Simulation summary

| Crystal | Symmetry | Case | Theory | Remark | Result |
|---|---|---|---|---|---|
| TiIr₃Ga₂ | P4/mmm | external pressure of 5 GPa | DFT-r2SCAN | doubtful | elastic constant C11 458.1 GPa; elastic constant C12 143.0 GPa |
| Sn₃HgS₄ | P4̄3m | - | DFT-r2SCAN | doubtful: the cell is unstable against strain in DFT | elastic constant C11 40.94 GPa; elastic constant C12 43.20 GPa; elastic constant C44 -79.82 GPa |
| TaV5C4 | P4/m | - | SevenNet-l3i5 (machine-learned potential) | - | elastic constant C11 292.6 GPa; elastic constant C12 219.0 GPa; elastic constant C13 129.7 GPa; elastic constant C33 354.6 GPa; elastic constant C44 -62.10 GPa |
| LaAlAs₂O₆ | R3̄ | - | MACE-MPA-0 (machine-learned potential) | - | elastic constant C11 199.9 GPa; elastic constant C12 115.0 GPa; elastic constant C13 45.47 GPa; elastic constant C33 184.7 GPa; elastic constant C44 -6.79 GPa |
| RbK₄CuSb₂ | R3̄m | - | DFT-HSE06 | doubtful: the differences between the cells may be largely numerical noise or rounding | elastic constant C11 37.09 GPa; elastic constant C12 16.50 GPa; elastic constant C13 6.67 GPa |
| WRuCu | I4mm | - | DFT-PBEsol | doubtful: the cell is unstable against strain in DFT | elastic constant C11 255.2 GPa; elastic constant C12 309.8 GPa; elastic constant C13 217.1 GPa; elastic constant C33 389.2 GPa; elastic constant C44 141.1 GPa |
| Li₂CdSn | F4̄3m | at the lattice parameters of Li₂MgSn | SevenNet-0 (machine-learned potential) | - | elastic constant C11 32.73 GPa; elastic constant C12 36.42 GPa; elastic constant C44 16.08 GPa |
| indium antimonide | P6₃/mmc | - | SevenNet-l3i5 (machine-learned potential) | - | elastic constant C11 49.58 GPa; elastic constant C12 43.12 GPa; elastic constant C13 42.01 GPa; elastic constant C33 62.62 GPa; elastic constant C44 -0.56 GPa |
| Cr₄FeAl₂O | P3̄m1 | - | SevenNet-0 (machine-learned potential) | doubtful: it relaxed to a cell whose proportions differ from the given one's by over 8% | elastic constant C11 95.87 GPa; elastic constant C12 239.1 GPa; elastic constant C13 116.8 GPa; elastic constant C33 341.8 GPa; elastic constant C44 50.33 GPa |
| WNiCoCu | F4̄3m | - | DFT-PBEsol | doubtful: the cell is unstable against strain in DFT | elastic constant C11 223.6 GPa; elastic constant C12 268.4 GPa; elastic constant C44 135.0 GPa |
| MoRu | Pm3̄m | - | DFT-PBEsol | doubtful: the cell is unstable against strain in DFT | elastic constant C11 49.15 GPa; elastic constant C12 416.4 GPa; elastic constant C44 86.25 GPa |
| OsN₃O₃Br | P6₃mc | - | rVV10 | - | elastic constant C11 20.98 GPa; elastic constant C12 8.29 GPa; elastic constant C13 5.49 GPa; elastic constant C33 30.28 GPa; elastic constant C44 -0.48 GPa |